DFT results

With r2SCAN, we obtain for BeTiO₃ in R3c, #161 a volume of 9.1 Å³ per atom.
With r2SCAN+rVV10, we obtain for K₂SnTe₂ in Immm, #71 a volume of 36.7 Å³ per atom.
Calculations on Mo₁₁Rh in Immm, #71 with r2SCAN yield a volume of 15.5 Å³ per atom.
With r2SCAN, we obtain for Be(N3)Br in P21/c a volume of 17.2 Å³ per atom.